Pd hopping along Si⁰-Si³⁺-CH2(for O) at a Si(111)/SiO2 interface, model A (entry 45: Si-Si 2.36 Å, Si-O-Si 141°) with charge -1; PET-MAD (a learned potential); final-state energy relative to the initial state of the hop: 1.30 eV; migration energy: 1.41 eV
Ge hopping along Si²⁺-O-Si⁴⁺ at a Si(001)/SiO2 interface, model A (across 25: Si-O-Si 148°); hybrid DFT (HSE06); final-state energy relative to the initial state of the hop: 0.552 eV; migration energy: 1.66 eV
As hopping along Si⁰-Si²⁺-O at a Si(001)/SiO2 interface, model B (entry 21: Si-Si 2.35 Å, Si-O-Si 142°) at -1.2% strain; r2SCAN (CP2K, on a learned potential's structure); final-state energy relative to the initial state of the hop: 1.14 eV; migration energy: 2.57 eV
C hopping along Si⁰-Si³⁺-O at a Si(001)/SiO2 interface, model A (entry 2: Si-Si 2.33 Å, Si-O-Si 124°) at +0.6% strain; PET-MAD (a learned potential); final-state energy relative to the initial state of the hop: 4.59 eV; migration energy: 4.99 eV
O migration along the Pb–Si²⁺–CH2 pathway at the Si(111)/SiO2 interface, with Pb on the Si⁰ site and CH2 on the O site (model C, entry 45, Si–Si bond length 2.42 Å, Si–O–Si angle 139°); PET-MAD (a learned potential); final-state energy relative to the initial state of the hop: 1.19 eV; migration energy: 3.23 eV
O→Si⁴⁺→O hopping pathway for O in a-SiO2 at ε = +3.0% (structure G, site 60, θ(Si–O–Si) = 130°, 148°); PET-MAD (a learned potential); final-state energy relative to the initial state of the hop: -1.38 eV; migration energy: 1.58 eV
Si hopping along Si⁰-Si³⁺-O at a Si(110)/SiO2 interface, model D (entry 18: Si-Si 2.36 Å, Si-O-Si 129°) at -2.0% strain; PET-MAD (a learned potential); final-state energy relative to the initial state of the hop: 0.549 eV; migration energy: 1.24 eV
H hopping along O-Al(for Si⁴⁺)-O in amorphous SiO2, model C (around 60: Si-O-Si 131° and 129°); PET-MAD (a learned potential); final-state energy relative to the initial state of the hop: -0.0906 eV; migration energy: 1.75 eV
(001) Si/SiO2 interface (model B) with boron diffusing along Si³⁺-Si³⁺-O (entry #2, Si-Si = 2.26 Å, Si-O-Si = 125°); r2SCAN (CP2K, on a learned potential's structure); final-state energy relative to the initial state of the hop: -2.97 eV; migration energy: 0 eV
S jump along Si(0)-Si(II)-O in model B of the Si(001)–SiO2 interface strained by +1.0% (entry no. 30, Si-Si distance 2.37 Å, Si-O-Si angle 143°); HSE06 (CP2K, on relaxed structures, mesh: 1); final-state energy relative to the initial state of the hop: 2.47 eV; migration energy: 3.66 eV
N jump along Si(0)-Si(II)-O in model B of the Si(001)–SiO2 interface strained by -4.5% (entry no. 35, Si-Si distance 2.42 Å, Si-O-Si angle 145°); PET-MAD (a learned potential); final-state energy relative to the initial state of the hop: 4.23 eV; migration energy: 5.27 eV
P hopping along O-Si⁴⁺-O in amorphous SiO2, model A (around 1: Si-O-Si 119° and 138°); PET-MAD (a learned potential); final-state energy relative to the initial state of the hop: 0.108 eV; migration energy: 1.61 eV
carbon jump from one O-site NH to another via Si⁴⁺-site Sn, around site 4 (Si-O-Si bond angles 126° and 162°) in model A of the Si(001)/SiO2 interface strained by -3.0%; PET-MAD (a learned potential); final-state energy relative to the initial state of the hop: 1.41 eV; migration energy: 2.81 eV
lead diffusion via Si¹⁺–Si¹⁺–O in model D of the Si(110)/SiO2 interface (entry 51, d(Si–Si) = 2.46 Å, ∠Si–O–Si = 149°) at an applied strain of +4.0%; PET-MAD (a learned potential); final-state energy relative to the initial state of the hop: -0.428 eV; migration energy: 0.422 eV
Sb hopping along Si⁰-Si²⁺-O at a thick Si(001)/SiO2 interface, model C (entry 30: Si-Si 2.33 Å, Si-O-Si 141°); HSE06 (VASP, on a learned potential's structure); final-state energy relative to the initial state of the hop: -0.514 eV; migration energy: 1.65 eV
Te jump along Si²⁺-O-Si³⁺ at SiO2/Si(110) (interface model C, across site 28, ∠Si-O-Si = 144°, ε = -0.1%); PET-MAD (a learned potential); final-state energy relative to the initial state of the hop: 0.585 eV; migration energy: 0.997 eV
B hopping along O-Si⁴⁺-NH(for O) at a thick rough Si(001)/SiO2 interface, model C (around 25: Si-O-Si 136° and 142°) with charge +1; PET-MAD (a learned potential); final-state energy relative to the initial state of the hop: -1.13 eV; migration energy: 1.72 eV
C hopping along Si⁰-Si²⁺-NH(for O) at a Si(001)/SiO2 interface, model A (entry 47: Si-Si 2.36 Å, Si-O-Si 147°) at +2.0% strain; PET-MAD (a learned potential); final-state energy relative to the initial state of the hop: 1.67 eV; migration energy: 2.54 eV
O hopping along O-Sn(for Si⁴⁺)-O at a Si(110)/SiO2 interface, model B (around 23: Si-O-Si 139° and 128°); PET-MAD (a learned potential); final-state energy relative to the initial state of the hop: 0.0947 eV; migration energy: 0.381 eV
Li hopping along Si⁰-Si³⁺-O at a Si(110)/SiO2 interface, model H (entry 52: Si-Si 2.31 Å, Si-O-Si 146°); hybrid DFT (HSE06); final-state energy relative to the initial state of the hop: -1.21 eV; migration energy: 0.0881 eV
O→Si⁴⁺→N hop of Li around site 20 in a-SiO2 model E (N on the O site, Si-O-Si bond angles of 120° and 127°); r2SCAN (CP2K, on a learned potential's structure); final-state energy relative to the initial state of the hop: -0.582 eV; migration energy: 0.29 eV
Ga hopping along Ge(for Si²⁺)-O-Si²⁺ at a Si(001)/SiO2 interface, model B (across 13: Si-O-Si 143°); PET-MAD (a learned potential); final-state energy relative to the initial state of the hop: 0.837 eV; migration energy: 1.11 eV
Ga migration along O-Sc-O (Sc substituting for Si⁴⁺) at the Si(110)/SiO2 interface (model C, around site 2, Si-O-Si angles 123° and 140°); PET-MAD (a learned potential); final-state energy relative to the initial state of the hop: 0.582 eV; migration energy: 0.604 eV
C hopping along Si³⁺-CH2(for O)-Si³⁺ at a Si(110)/SiO2 interface, model D (across 29: Si-O-Si 160°) at +5.0% strain; PET-MAD (a learned potential); final-state energy relative to the initial state of the hop: 0.764 eV; migration energy: 0.764 eV